Computed values

compound  space group  system  method  result
intermetallic La₂Au₃ZnGa₄  P4̄m2  -  r²SCAN  lattice constant a 4.396 Å; lattice constant c 10.63 Å
intermetallic Nb₂Cu₃Al  P6₃/mmc  zirconium-for-niobium substitution (ZrNb), site fraction 1/12  r²SCAN  lattice constant a 4.972 Å; lattice constant c 7.955 Å; mean distance from the doped site to its 16 nearest neighbours 2.950 Å; change in volume per atom 0.932 %
intermetallic Ag₆Cu (112̄0) surface  R3̄m  5.7 Å slab  HISS  work function 4.02 eV
B₃N₂As (100) surface  I4̄m2  5.7 Å slab  LAK  theoretical band gap 0.00 eV